Calculated properties

[r²SCAN with HSE06's shift] glassy Te75Ge18Ag7 (remark: a learned potential made the glass): index of refraction at 1550 nm = 5.024
[a learned potential] glassy Al2O3-SiO2 (49.6 mol% SiO2, balance Al2O3): density = 2.640 g/cm^3, number density of atoms = 78.49 atoms/nm³, mean coordination of the cations = 4.272
[r²SCAN+rVV10] amorphous Si76H24 at 2.107 g/cm³ (remark: a learned potential made the glass): Young modulus = 83.0 GPa, mean coordination number = 4.00, bond length (mean) = 2.341 Å, ΔE_form = 0.222 eV/atom, hydrostatic pressure = 1.9 GPa
[r²SCAN] glassy SiO2-CaO (38 mol% CaO, balance SiO2) (remark: a learned potential made the glass): DC dielectric constant = 7.44
[r²SCAN+rVV10] glassy In2O3-WO3-HfO2 (13.9 mol% WO3 and 12.2 mol% HfO2, balance In2O3) (remark: a learned potential made the glass): density = 7.108 g/cm^3, Young modulus = 93.0 GPa, average cation coordination = 5.74, bond length (mean) = 2.137 Å, ΔE_form = -1.99 eV/atom
[r²SCAN with HSE06's shift] amorphous Sn63Ga14W14Hf9 oxide (remark: a learned potential made the glass): calculated optical band gap Eg from the Tauc plot = 3.46 eV, index of refraction at 633 nm = 2.047
[r²SCAN] amorphous Fe80B15Ti5 (remark: a learned potential made the glass): density = 7.254 g/cm^3, mean coordination number = 12.3, bond length (mean) = 2.520 Å, ΔE_form = 0.0261 eV/atom
[r²SCAN with HSE06's shift] glassy B2O3-ZnO-MgO (36.1 mol% B2O3 and 24.5 mol% MgO, balance ZnO) (remark: a learned potential made the glass): calculated optical band gap Eg from the Tauc plot = 4.87 eV, index of refraction at 633 nm = 1.668
[r²SCAN with HSE06's shift] glassy Zr0.52Si0.48O2 (remark: a learned potential made the glass): calculated optical band gap Eg from the Tauc plot = 5.43 eV, index of refraction at 633 nm = 1.851
[r²SCAN+rVV10] glassy TiO2-Al2O3-GeO2 (17.1 mol% GeO2 and 14.3 mol% Al2O3, balance TiO2) (remark: a learned potential made the glass): density = 3.904 g/cm^3, Young modulus = 128 GPa, average cation coordination = 5.30, bond length (mean) = 1.896 Å, ΔE_form = -3.02 eV/atom
[r²SCAN] glassy Nb2O5-Al2O3-La2O3-SiO2 (34.6 mol% Al2O3, 13.1 mol% SiO2 and 7.5 mol% La2O3, balance Nb2O5) (remark: a learned potential made the glass): DC dielectric constant = 15.6
[r²SCAN] glassy SnO2-Ga2O3-SiO2-Al2O3 (20.8 mol% SiO2, 11 mol% Ga2O3 and 4.6 mol% Al2O3, balance SnO2) (remark: a learned potential made the glass): DC dielectric constant = 11.0
[HSE06] glassy Al2O3-Y2O3-SiO2 (34.6 mol% Al2O3 and 22.8 mol% Y2O3, balance SiO2) (remark: a learned potential made the glass): calculated band gap including tail states = 5.60 eV
[r²SCAN+rVV10] amorphous Al36Ba25Zn25Si14 oxide (remark: a learned potential made the glass): density = 4.140 g/cm^3, Young modulus = 70.6 GPa, average cation coordination = 4.84, bond length (mean) = 2.173 Å, ΔE_form = -2.85 eV/atom
[r²SCAN] glassy Al2O3-doped SiO2 (7.5 mol% Al2O3) (remark: a learned potential made the glass): DC dielectric constant = 4.11
[r²SCAN+rVV10] glassy SiO2-B2O3-P2O5 (21.4 mol% B2O3 and 21.4 mol% P2O5, balance SiO2) (remark: a learned potential made the glass): density = 2.270 g/cm^3, Young modulus = 53.3 GPa, average cation coordination = 3.81, bond length (mean) = 1.535 Å, ΔE_form = -2.60 eV/atom
[r²SCAN+rVV10] amorphous In70Zn30 oxide (remark: a learned potential made the glass): density = 6.663 g/cm^3, Young modulus = 108 GPa, average cation coordination = 5.23, bond length (mean) = 2.117 Å, ΔE_form = -1.72 eV/atom
[r²SCAN] glassy Si0.4Al0.31Hf0.29O1.21N0.42 (remark: a learned potential made the glass): DC dielectric constant = 9.54
[r²SCAN] amorphous Ti38Ge33Ta29 oxide (remark: a learned potential made the glass): DC dielectric constant = 15.1
[r²SCAN+rVV10] glassy Sb0.2Te0.8 (remark: a learned potential made the glass): density = 5.850 g/cm^3, Young modulus = 19.8 GPa, mean coordination number = 2.51, ΔE_form = 0.0592 eV/atom
[r²SCAN+rVV10] glassy Al2O3-doped Nb2O5 (23 mol% Al2O3) (remark: a learned potential made the glass): density = 4.061 g/cm^3, Young modulus = 75.6 GPa, average cation coordination = 5.26, bond length (mean) = 1.919 Å, ΔE_form = -2.90 eV/atom
[r²SCAN] amorphous Ga64In29Sn7 oxide (remark: a learned potential made the glass): DC dielectric constant = 12.5
[r²SCAN] glassy Y0.55Si0.38Al0.07O0.85N0.56 (remark: a learned potential made the glass): DC dielectric constant = 15.2
[r²SCAN+rVV10] amorphous Si24.4La11.2Al1.9O50.6N11.9 (remark: a learned potential made the glass): density = 3.973 g/cm^3, Young modulus = 86.2 GPa, average cation coordination = 4.91, bond length (mean) = 2.044 Å, ΔE_form = -2.86 eV/atom
[r²SCAN with HSE06's shift] glassy ZrO2-MgO (31 mol% MgO, balance ZrO2) (remark: a learned potential made the glass): calculated optical band gap Eg from the Tauc plot = 5.21 eV, index of refraction at 633 nm = 2.084
[r²SCAN+rVV10] glassy TiO2-La2O3-GeO2 (27.6 mol% GeO2 and 14.9 mol% La2O3, balance TiO2) (remark: a learned potential made the glass): density = 4.688 g/cm^3, Young modulus = 86.8 GPa, average cation coordination = 5.74, bond length (mean) = 2.107 Å, ΔE_form = -3.06 eV/atom
[r²SCAN] glassy SiO2-BaO-B2O3 (37.6 mol% BaO and 7.5 mol% B2O3, balance SiO2) (remark: a learned potential made the glass): DC dielectric constant = 8.81
[r²SCAN+rVV10] glassy In2O3-SnO2-Ga2O3-Al2O3 (38.4 mol% In2O3, 14.4 mol% Ga2O3 and 7.2 mol% Al2O3, balance SnO2) (remark: a learned potential made the glass): density = 6.262 g/cm^3, Young modulus = 109 GPa, average cation coordination = 5.39, bond length (mean) = 2.062 Å, ΔE_form = -1.93 eV/atom
[r²SCAN] glassy Al0.61Y0.39O1.5 (remark: a learned potential made the glass): DC dielectric constant = 13.3
[r²SCAN] glassy In2O3-SnO2-GeO2 (36.4 mol% GeO2 and 21.2 mol% In2O3, balance SnO2) (remark: a learned potential made the glass): DC dielectric constant = 12.6
[r²SCAN with HSE06's shift] glassy Se39Te35Ge20Sn6 (remark: a learned potential made the glass; this method failed a lab check: Tauc gap, between like materials): calculated optical band gap Eg from the Tauc plot = 0.907 eV
[r²SCAN] glassy Hf0.6Si0.32Ti0.08O2 (remark: a learned potential made the glass): DC dielectric constant = 12.6